According to PBEsol+D3(BJ), InSbTe2S (space group Cm) (remark: doubtful: it includes the strain energy of another functional's geometry) has a mixing enthalpy with respect to P3m1 InSbS3 and P3m1 InSbTe3 of 33.8 meV/atom.
According to HSE06+D3(BJ), In2Sb2TeS5 (space group Cm) has a mixing enthalpy with respect to P3m1 InSbS3 and P3m1 InSbTe3 of 50.49 meV/atom.